Formula, Space group, Case, Method, Remark, Result
Y2ScInN4, C2/m, -, DFT-PBE, doubtful: it includes the strain energy of another functional's geometry, heat of formation -1.43 eV/atom
ScSbSTe₂, "R3m, No. 160", "two-dimensional (2D) nanosheet, 1 ML", PBE+D3(BJ), doubtful, EA 3.32 eV